Calculated properties

Calculations on L21 Pd2ZrIn with revTPSS yield a heat of formation of -0.74 eV/atom.